reaction SiF₄(py)(g) + e⁻ → SiF₃(py)(g) + F⁻(g), py: pyridine / ωB97M-V//ωB97X-D3(BJ) (remark: not checked against measurements) / thermochemical reaction threshold ΔE(0 K): 2.33 eV